r2SCAN+rVV10 gives an unsupported 6-cation-layer ZrO$_{2}$ (001) slab cleaved from the tetragonal P42/nmc phase (H$_{2}$O adsorbed on both surfaces at 3 per 26 Å² each, indexed to lattice parameters 3.6, 3.6 and 5.2 Å) (remark: not checked against measurements; the film left that phase as it relaxed, and what it became depends on the search; some molecules are loosely bound and turn easily; sensitive to the arrangement of H) a mean Bader charge of H2O bound to no cations (at the face with the lower vacuum level) of 0.00 e, an average bond distance d$_{avg}$ on the lower-vacuum-level face for H$_{2}$O coordinated by 1 cation of 2.45 Å and an average partial charge (Bader) on H$_{2}$O attached to 1 cation on the face where the vacuum level is lower of 0.01 e. r2SCAN+rVV10 gives an unsupported 6-cation-layer HfO$_{2}$ (001) slab cleaved from the tetragonal P42/nmc phase (H$_{2}$O adsorbed on both surfaces at 3 per 25 Å² each, indexed to lattice parameters 3.6, 3.6 and 5.2 Å) (remark: not checked against measurements; the film left that phase as it relaxed, and what it became depends on the search; some molecules are loosely bound and turn easily; sensitive to the arrangement of H) a mean Bader charge of H2O bound to no cations (at the face with the higher vacuum level) of 0.00 e. r2SCAN+rVV10 gives an isolated slab with 6 metal-atom layers built from bulk antipolar Pbca Hf$_{0.5}$Zr$_{0.5}$O$_{2}$ in the (100) orientation (3 H$_{2}$O adsorbed on each side of the slab per 27 Å² cell, Hf and Zr on alternating planes, indexed to a 10.0 × 5.2 × 5.1 Å bulk cell) (remark: not checked against measurements; some molecules are loosely bound and turn easily; sensitive to the arrangement of H) a mean Bader charge of H2O bound to no cations (at the face with the higher vacuum level) of 0.02 e.